crystal & symmetry & functional & result \\
\hline
lanthanum copper oxide La₂Cu₂O₅ & Pbam, orthorhombic & r2SCAN+U & largest atomic moment 0.59 μB; magnetisation 0.00 T; lead of parallel spins over the best other order -161 meV per magnetic atom \\
Ce3Sn & Pm-3m & r2SCAN & largest atomic moment 1.38 μB; magnetisation 0.50 T; size of the spin polarisation at Fermi level 41 %; lead of parallel spins over the best other order 37 meV per magnetic atom \\